Q: What does optB88-vdW give for Nb11W5 [Pm-3m]?
A: The density of electronic states g(E) within roughly 0.4 eV on either side of the Fermi level is 1.015 states/eV per atom.

Task: estimate the HSE06 result for a neutral vanadium-on-tungsten antisite in WV<sub>2</sub> [Fd-3m] (24-atom cell).
Answer: density of electronic states g(E) within roughly 0.4 eV on either side of the Fermi level 0.366 states/eV per atom

Q: What does r²SCAN-L give for Zn<sub>6</sub>Mg<sub>2</sub>Cs<sub>2</sub>As<sub>3</sub>P<sub>3</sub> [C2]?
A: The calculated band gap is 0.6 eV.

Task: estimate the PBEsol result for nickel at the cobalt position in Co<sub>2</sub>La [Fd-3m] (1 in 16).
Answer: largest local spin magnetic moment μ<sub>spin</sub> 0.000 Bohr magnetons

Task: estimate the HSEsol result for a neutral palladium monovacancy (site 1 of 4) in Tl<sub>9</sub>Pd<sub>13</sub> [P-3m1] (44-atom cell).
Answer: density of electronic states g(E) within roughly 0.4 eV on either side of the Fermi level 0.294 states/eV per atom

Task: estimate the HSE06 result for a neutral scandium-on-tin antisite in SnPtRuSc [I-4m2] (32-atom cell, from the pure elements) (remark: doubtful: it includes the strain energy of another functional's geometry).
Answer: energy of formation -0.7 eV

Task: estimate the HSE06 result for AlIn<sub>2</sub>Sc<sub>2</sub>N<sub>5</sub> [R-3m].
Answer: calculated largest spacing between adjacent energy levels near the Fermi level 2.571 eV and calculated occupied-unoccupied gap 2.571 eV

Task: estimate the PBEsol result for the (110) surface of SnRbCl<sub>2</sub>I [P-1] (4.6 Å film).
Answer: VBM depth below vacuum 6.1 eV

Q: What does HSE06 give for Au<sub>2</sub>NaCs<sub>3</sub>As<sub>2</sub> [Pm]?
A: The formation energy is -0.5 eV per atom.

Task: estimate the HSE06 result for a slab model of the (101) surface of Ag<sub>2</sub>RhMg<sub>3</sub> (about 9 Å thick (on the ordered crystal's own axes), with Cd for the outermost Ag) (remark: doubtful).
Answer: work function Φ 3.5 eV

Q: What does r²SCAN give for a neutral hydrogen interstitial defect in PdCaSeO<sub>6</sub> [P312] (27-atom cell)?
A: The calculated occupied-unoccupied gap is 0.892 eV.

Task: estimate the r²SCAN+D4 result for Al substituting for Mg (next to 4 Se) in MgCdSSe [P3m1] (1 in 8).
Answer: calculated largest spacing between adjacent energy levels near the Fermi level 2.045 eV and calculated occupied-unoccupied gap 0.000 eV